According to HSE06 on r2SCAN geometries, an O atom (bonded to 2 In and 1 Zn; 3.95 Å from the defect) at an O vacancy holding one H (charge +1; as H on metal; the missing O was bonded to 2 In and 1 Zn; nearest metals In at 2.1 Å, In at 2.1 Å, Zn at 2.7 Å, Zn at 3.6 Å and Zn at 3.6 Å) in low-density amorphous InGaZnO4 (5.53 g/cm³) (remark: such values missed their lab check; a learned potential made the glass) has a C_Q(¹⁷O) of 5.33 MHz.